Relaxed structures from a DFT study of the gas-phase ligand exchange MoBr4 + SiH2I2 → MoBr3I + SiH2BrI

They can include metastable forms and fragments. Learned potentials proposed many of the starting structures.

The products' complex (4 Br, 2 H, 2 I, 1 Mo and 1 Si atoms, triplet), relaxed in ωB97X-D3(BJ):
10
pbc="F F F"
Mo 1.719 -0.49 -0.364
Br 1.745 1.594 0.801
Br -0.529 -1.026 1.194
Br 3.688 -0.093 -1.655
Br 2.461 -2.5 0.679
I 0.128 -0.665 -2.364
Si -1.908 0.65 0.609
H -2.315 1.282 1.877
H -1.175 1.546 -0.291
I -3.814 -0.299 -0.486

The reactants' complex (4 Br, 2 H, 2 I, 1 Mo and 1 Si atoms, triplet), relaxed in ωB97X-D3(BJ):
10
pbc="F F F"
Mo -0.045 -1.604 -0.93
Br -1.038 -3.514 0.105
Br -1.359 0.218 -1.759
Br 2.252 -1.135 -0.533
Br 0.275 -2.632 -3.074
I 0.84 2.975 2.946
Si -0.046 1.858 1.012
H 0.964 1.799 -0.055
H -1.316 2.488 0.62
I -0.527 -0.452 1.668
